{"compound": "As4Ni2Pd2Ti2Zr", "space_group": "Pm", "method": "r2SCAN", "bulk modulus K [GPa]": 141}